Computed values

Formula; Symmetry; Case; Method; Electron affinity [eV]
orthorhombic ZnSnN2; Pna21; (100) surface, 8.8 Å film; r²SCAN; 4.85
LiAlP2S6; #15; 2D form, 2 layers; HSE06+D3; 3.24
ScCuSSe; C2/m; (100) surface, 18.6 Å film; GGA-PBEsol; 4.21
La2WN4; #70; (001) facet, 9.8 Å film; BEEF-vdW; 3.81